DFT results

triclinic CuRuF6(1 -1 1) surface [P-1], outermost layer a half layer of F, subsurface 2 F and CuRu
functional: r2SCAN
F surface-atom displacement along the outward normal, referenced to the slab center: 0.13 Å

monoclinic Ca2Hf3O8(3 1 -1) surface [C2/m], outermost layer O, subsurface O and HfO
functional: r2SCAN
O surface-atom displacement along the outward normal, referenced to the slab center: -0.01 Å

cubic Sc3GaN(1 1 1) surface [Pm-3m], outermost layer a half layer of N, subsurface Sc3Ga
functional: r2SCAN
N surface-atom displacement along the outward normal, referenced to the slab center: -0.28 Å

Pb2(SO4)F2 [C2/c], (31-1) surface, ending in O (out of PbOF) over PbF (out of PbOF) and S
functional: r2SCAN
O surface-atom displacement along the outward normal, referenced to the slab center: -0.35 Å

Nb2O3 [R-3], (01-12) surface, ending in NbO (out of NbO2) over O (out of NbO2) and NbO
functional: r2SCAN
Nb surface-atom displacement along the outward normal, referenced to the slab center: -0.64 Å
O surface-atom displacement along the outward normal, referenced to the slab center: -0.04 Å

tetragonal PrMn2Si2(0 0 1) surface [I4/mmm], outermost layer a half layer of Pr, subsurface Si
functional: r2SCAN
Pr surface-atom displacement along the outward normal, referenced to the slab center: -0.21 Å

Ba3Ti2S7 [I4/mmm], (110) surface, ending in half a plane of S over Ba3Ti2S3
functional: r2SCAN
S surface-atom displacement along the outward normal, referenced to the slab center: -0.16 Å

Heusler Ni2HfGa(1 1 0) surface, outermost layer Ni2HfGa, subsurface Ni2HfGa
functional: r2SCAN
Ni surface-atom displacement along the outward normal, referenced to the slab center: -0.11 Å
Hf surface-atom displacement along the outward normal, referenced to the slab center: 0.12 Å
Ga surface-atom displacement along the outward normal, referenced to the slab center: -0.01 Å

marcasite-type NiSe2 [Pnnm], (010) surface, ending in Se over Ni
functional: r2SCAN
Se surface-atom displacement along the outward normal, referenced to the slab center: -0.01 Å

NbFe6Al5 [Immm], (001) surface, ending in Fe2Al2 over NbFe2Al
functional: r2SCAN
Al surface-atom displacement along the outward normal, referenced to the slab center: 0.04 Å
Fe surface-atom displacement along the outward normal, referenced to the slab center: 0.08 Å

orthorhombic LaYSe3(1 0 0) surface [Pnma], outermost layer Se, subsurface Se and La
functional: r2SCAN+rVV10
Se surface-atom displacement along the outward normal, referenced to the slab center: -0.09 Å

BaSi2O5 [C2/c], (001) surface, ending in half a plane of Ba over O
functional: r2SCAN
Ba surface-atom displacement along the outward normal, referenced to the slab center: -0.21 Å

orthorhombic zirconium monogermanide(1 0 0) surface [Pnma], outermost layer Zr, subsurface Ge
functional: r2SCAN
Zr surface-atom displacement along the outward normal, referenced to the slab center: -0.37 Å

trigonal BaIr2O6(10-10) surface [P-31m], outermost layer a half layer of BaO2, subsurface Ir
functional: r2SCAN
Ba surface-atom displacement along the outward normal, referenced to the slab center: -0.24 Å
O surface-atom displacement along the outward normal, referenced to the slab center: -0.01 Å

cubic perovskite CsHgF3(2 1 0) surface, outermost layer a half layer of CsF, subsurface HgF2
functional: r2SCAN
Cs surface-atom displacement along the outward normal, referenced to the slab center: -0.24 Å
F surface-atom displacement along the outward normal, referenced to the slab center: -0.19 Å

Ti2VPd [P4/mmm], (101) surface, ending in half a plane of V over Ti
functional: r2SCAN
V surface-atom displacement along the outward normal, referenced to the slab center: -0.21 Å